AlCl3 adsorbed on the W(110)(2×1)-O surface with O in threefold hollows at 1/2 ML, coverage 0.88 per nm², intact; r2SCAN+rVV10 in VASP (remark: not checked against measurements; at best metastable, as a reacted form is lower in r2SCAN+rVV10); adsorption energy (against half a free Al2Cl6 molecule): -1.24 eV
Al-doped rutile TiO<sub>2</sub> with 2 Al replacing Ti and 1 O vacancy per 8 formula units, one quasi-random cell, stress-free, space group Cm, the ideal rutile cell's axes a ≤ b, single domain at 0 K and fixed strain; r2SCAN+rVV10 with PBEsol's Born charges and ε∞ (remark: this method missed its lab check; undoped rutile TiO2 comes out much too soft); permittivity between fields of ±1 MV/cm (along b): 43.8; polarization induced by 1 MV/cm (along b, in the stiffer sense): 3.73 μC/cm²; energy density stored at 1 MV/cm (along b, in the stiffer sense): 1.86 J/cm³; polarization induced by 1 MV/cm (along b, in the softer sense): 3.85 μC/cm²; energy density stored at 1 MV/cm (along b, in the softer sense): 1.93 J/cm³
amorphous Ga<sub>2</sub>O<sub>3</sub>, Ga atom (neighbours O at 1.88, 1.91, 1.93 and 2.09 Å; H at 1.69 Å; nearest metal Ga at 2.84 Å; 1.69 Å from the defect) at an O vacancy holding one H (charge 0; as H on metal; the missing O was bonded to 3 Ga; nearest metals Ga at 1.6 Å, Ga at 1.8 Å, Ga at 2.0 Å, Ga at 3.2 Å and Ga at 3.4 Å); LAK on r2SCAN geometries (remark: not checked against measurements; a learned potential made the glass; the isotropic part lacks core polarization; this form is never the stable one in HSE06); isotropic ⁶⁹Ga hyperfine coupling: 996 MHz; principal ⁶⁹Ga hyperfine value (smallest in size): 960 MHz; principal ⁶⁹Ga hyperfine value (middle in size): 962 MHz; principal ⁶⁹Ga hyperfine value (largest in size): 1065 MHz
RhTe in P6<sub>3</sub>/mmc, (10-10) top surface, current along [-12-10], single crystal with fully diffuse surfaces; r2SCAN + a Boltzmann size-effect model (remark: not checked against measurements; its bulk resistivity comes from a calculation that missed its lab check); square-wire resistivity at 295 K (5 nm wide): 57.3 μΩ cm; square-wire resistivity at 295 K (10 nm wide): 41.7 μΩ cm; square-wire resistivity at 295 K (20 nm wide): 34.4 μΩ cm